Calculated properties

Within optB86b-vdW, trigonal Fe3Co2Ni [P-3m1, no. 164] is found to have a density of states within about 0.2 eV of the Fermi energy of 1.220 states/eV per atom, a spin polarization near the Fermi level of -77.63 % and a highest spin moment of any atom of 2.638 Bohr magnetons.